DFT results

Task: estimate the LDA result for the (1 0 0) face of NiCoHfSi₂ in #119 (3.7 Å film).
Answer: near-Fermi-level density of states (DOS, window half-width ≈ 0.2 eV) 0.579 states/eV per atom

Q: What does PBEsol give for the (110) surface of NiAl in P213 (9.8 Å film)?
A: The near-Fermi-level density of states (DOS, window half-width ≈ 0.2 eV) is 0.522 states/eV per atom.

Task: estimate the BLYP result for BeGePAs in #160.
Answer: near-Fermi-level density of states (DOS, window half-width ≈ 0.2 eV) 0.064 states/eV per atom

Task: estimate the PBE result for the (0 0 1) face of Ti₂FeS₄ in #12 (5.0 Å film) (remark: doubtful).
Answer: near-Fermi-level density of states (DOS, window half-width ≈ 0.2 eV) 0.750 states/eV per atom